Calculated properties

formula & symmetry & case & method & remark & result \\
\hline
Cs$_2$BrClF$_{12}$ & R-3 & - & r2SCAN+rVV10 & doubtful & CBM effective mass 6.35 m_0 \\
CsAlSe2 & Ama2 & - & r2SCAN+D4 & - & computed energy band gap 3.22 eV \\
FeSi-type PdAl & - & Ge-on-Al substitution (Ge$_{Al}$), 1 out of 16 & AM05 & doubtful: it includes the strain energy of another functional's geometry & substitutional energy 0.67 eV \\
AuSnInSe$_3$ & Cmcm & Bi-on-Sn substitution (Bi$_{Sn}$), 1 out of 6 & r2SCAN+rVV10 & - & computed max. energy gap near E$_F$ 0.341 eV; computed electronic gap between occupied and empty levels 0.000 eV \\
Ba$_3$Pd$_3$Cu & C2/m & (001) face, 14.9 Å slab & HSE06 & - & computed energy band gap 0.00 eV \\
Li$_6$S$_2$Se & I4/mmm & (101) face, 15.8 Å slab & MGGAC & - & computed direct gap E$_g$,dir 4.486 eV \\
Ca$_2$Zn$_3$Al & P6$_3$/mmc & - & PBEsol & - & density of electronic states g(E) within roughly 0.4 eV on either side of the Fermi level 0.404 states/eV per atom \\
Zr$_5$Ge$_3$O & P6$_3$/mcm & neutral O monovacancy (V$_{O}$), periodic cell with 36 atoms & r2SCAN+D3(BJ)-ATM & - & density of electronic states g(E) within roughly 0.4 eV on either side of the Fermi level 0.420 states/eV per atom \\